* orthorhombic indium gallium antimonide (In2GaSb3) (space group Imm2, No. 44): DFT-PBE (remark: doubtful: it includes the strain energy of another functional's geometry) formation energy -0.12 eV per atom